{"compound": "CSi5", "space_group": "C2/m", "method": "PET-OMat-S (machine-learned potential)", "ΔE_f [eV atom⁻¹]": 0.3}
{"compound": "CuCo", "space_group": "No. 166", "system": "(11-20) surface plane, 6.2 Å film", "method": "PET-OMat-S (machine-learned potential)", "surface energy [J m-2]": 2.0}
{"compound": "RuLaSi3", "space_group": "No. 107", "system": "(1 0 0) surface plane, 8.5 Å film", "method": "PET-OMAD-S (machine-learned potential)", "surface energy [J m-2]": 1.2}
{"compound": "ZnCdSeTe", "space_group": "No. 160", "system": "(11-20) surface plane, 19.7 Å film", "method": "PET-OMAD-S (machine-learned potential)", "surface energy [J m-2]": 0.3}
{"compound": "rutile-type IrO2", "system": "(1 0 0) surface plane, 4.5 Å film", "method": "PBEsol", "mean density of states in a window of roughly ±0.2 eV centred on E_F [states/eV per atom]": 0.958}
{"compound": "Ta2HfO6", "space_group": "No. 139", "system": "(1 0 0) surface plane, 7.1 Å film", "method": "PBEsol", "average nearest-neighbour interatomic distance [angstrom]": 2.013, "geometric slab thickness excluding atomic radii [angstrom]": 5.835, "closest atom–atom distance [angstrom]": 1.978}
{"compound": "Zr3C2N", "space_group": "No. 182", "method": "PBE", "remark": "doubtful: it includes the strain energy of another functional's geometry", "ZrN–ZrC mixing energy (P63/mmc endmembers as reference) [meV/atom]": 17.33}
{"compound": "SnSi5C6", "space_group": "P3m1", "system": "N substituting for C (site 6 of 6), 1 in 24", "method": "LDA", "cell length a [angstrom]": 3.142, "length of lattice vector c [angstrom]": 15.47, "average of the 4 shortest interatomic distances from the doping site [angstrom]": 1.938, "relative change in volume per atom [%]": -0.339}